Compound & Space group & Functional & Remark & Result \\
\hline
Cd4SbAsCl2 & I-4, tetragonal & optB88-vdW & - & harmonic mean of the directional hole effective masses 1.555 m_e \\
RbLiTlSb & R3m & r²SCAN-L & - & harmonic mean of the directional hole effective masses 0.463 m_e \\
YAgO2 & P2/m, monoclinic & DFT-PBEsol & - & harmonic mean of the directional hole effective masses 1.540 m_e \\
Hg2Cd3SSe4 & Imm2, orthorhombic & DFT-r2SCAN & doubtful: the gap is so narrow that the bands may be inverted & harmonic mean of the directional hole effective masses 0.104 m_e \\
NaK2P & Fm-3m, cubic & DFT-r2SCAN & doubtful & harmonic mean of the directional hole effective masses 2.960 m_e \\
In4AlP4As & I-4m2 & r²SCAN+rVV10 & - & harmonic mean of the directional hole effective masses 0.200 m_e \\
TiZr2S3Se3 & P3m1, trigonal & rVV10 & doubtful: the gap is so narrow that the bands may be inverted & harmonic mean of the directional hole effective masses 0.178 m_e \\
ordered WSe1.25Te0.75 & P3m1, trigonal & rVV10 & doubtful & harmonic mean of the directional hole effective masses 1.124 m_e \\
RbLaO2 & P6_3/mmc, hexagonal & DFT (LDA) & - & harmonic mean of the directional hole effective masses 1.557 m_e \\
Zn4SSeTe2 & R3m, rhombohedral & DFT-PBEsol & - & harmonic mean of the directional hole effective masses 0.200 m_e \\
PbZn3S4 & I-42m, tetragonal & DFT-r2SCAN & - & harmonic mean of the directional hole effective masses 0.996 m_e; ω_max(Γ) of the simulation cell 309.8 cm-1 \\
MgCd2ZnS4 & Pmm2, orthorhombic & DFT-PBEsol & - & harmonic mean of the directional hole effective masses 0.395 m_e; polycrystalline shear modulus in the Voigt-Reuss-Hill approximation 20.60 GPa; Young's modulus (Voigt–Reuss–Hill average) 55.80 GPa; Poisson's ratio (Voigt–Reuss–Hill average) 0.354; speed of sound (longitudinal, polycrystalline) 4.749 km/s \\
Ge2O3 & R-3, rhombohedral & DFT (LDA) & - & harmonic mean of the directional hole effective masses 0.709 m_e; ω_max(Γ) of the simulation cell 694.8 cm-1 \\
Na2InGaH4 & Amm2, orthorhombic & TASK & - & harmonic mean of the directional hole effective masses 0.263 m_e \\
ordered Zn0.5Cd0.5P2 & Pc, monoclinic & vdW-DF-C09 & doubtful & harmonic mean of the directional hole effective masses 0.577 m_e \\
Mg5AsP7 & Cm, monoclinic & mTASK & - & harmonic mean of the directional hole effective masses 0.504 m_e \\